With DFT (r2SCAN), we obtain for FeZn12 in Im-3 a volumetric mass density of 7.395 g cm⁻³, a nearest-neighbor distance averaged over all atoms of 2.599 Å, a lattice parameter a of 7.227 Å and an average of the 12 shortest interatomic distances from the Fe site of 2.599 Å.
With DFT-PBEsol, we obtain for ScMnPd6 in P4/mmm a volumetric mass density of 10.34 g cm⁻³, a nearest-neighbor distance averaged over all atoms of 2.733 Å, a lattice parameter a of 3.904 Å, a c lattice constant of 7.781 Å and an average of the 12 shortest interatomic distances from the Sc site of 2.779 Å.
Calculations on Fe3Mn in P2/m with DFT-PBEsol yield a volumetric mass density of 8.494 g cm⁻³, a nearest-neighbor distance averaged over all atoms of 2.400 Å, a lattice parameter a of 2.400 Å, a b of 3.959 Å, a c lattice constant of 4.646 Å and a conventional unit-cell parameter β of 99.91 degrees.
With DFT-PBEsol, we obtain for NiPt7Sn in Imm2 a volumetric mass density of 18.97 g cm⁻³, a nearest-neighbor distance averaged over all atoms of 2.712 Å, a lattice parameter a of 3.914 Å, a b of 8.358 Å, a c lattice constant of 8.260 Å and an average of the 12 shortest interatomic distances from the Ni site of 2.738 Å.
With DFT (r2SCAN), we obtain for Sn3Pb2Si3 in P3m1 a volumetric mass density of 5.826 g cm⁻³, a nearest-neighbor distance averaged over all atoms of 2.639 Å, a lattice parameter a of 4.397 Å, a c lattice constant of 14.55 Å and an average of the 4 shortest interatomic distances from the Pb site of 2.725 Å.
With DFT (r2SCAN), we obtain for HfSi (hafnium monosilicide) in Fm-3m a volumetric mass density of 8.999 g cm⁻³, a nearest-neighbor distance averaged over all atoms of 2.671 Å, a lattice parameter a of 5.342 Å and a minimum nearest-neighbour distance for Hf of 2.671 Å. When HfSi (Pnma) is measured, the density is 10.28 g/cm³ (X-ray).
Calculations on AuCuBrI in P3m1 with DFT (r2SCAN) yield a volumetric mass density of 6.916 g cm⁻³, a nearest-neighbor distance averaged over all atoms of 2.506 Å, a lattice parameter a of 4.209 Å, a c lattice constant of 7.315 Å and an average of the 4 shortest interatomic distances from the Au site of 2.749 Å.
With r2SCAN+D3(BJ), we obtain for ReSSe in Cm a volumetric mass density of 8.582 g cm⁻³, a nearest-neighbor distance averaged over all atoms of 2.421 Å, a lattice parameter a of 13.02 Å, a b of 3.080 Å, a c lattice constant of 5.824 Å and a conventional unit-cell parameter β of 99.85 degrees.
With DFT (r2SCAN), we obtain for V5Fe in Cmmm a volumetric mass density of 6.856 g cm⁻³, a nearest-neighbor distance averaged over all atoms of 2.490 Å, a lattice parameter a of 4.192 Å, a b of 12.34 Å, a c lattice constant of 2.908 Å and an average of the 12 shortest interatomic distances from the V site of 2.662 Å.
With DFT (r2SCAN), we obtain for Zr4GeCdC2 in P-6m2 a volumetric mass density of 6.811 g cm⁻³, a nearest-neighbor distance averaged over all atoms of 2.489 Å, a lattice parameter a of 3.342 Å, a c lattice constant of 14.47 Å and an average of the 12 shortest interatomic distances from the Ge site of 3.121 Å.
Calculations on Sr2SH2 in I4/mmm with DFT (r2SCAN) yield a volumetric mass density of 3.658 g cm⁻³, a nearest-neighbor distance averaged over all atoms of 2.589 Å, a lattice parameter a of 3.857 Å, a c lattice constant of 12.78 Å and an average of the 4 shortest interatomic distances from the Sr site of 2.430 Å.
With DFT-PBEsol, we obtain for SnSi5N8 in F-43m a volumetric mass density of 4.847 g cm⁻³, a nearest-neighbor distance averaged over all atoms of 1.856 Å, a lattice parameter a of 7.983 Å and an average of the 4 shortest interatomic distances from the Sn site of 1.966 Å.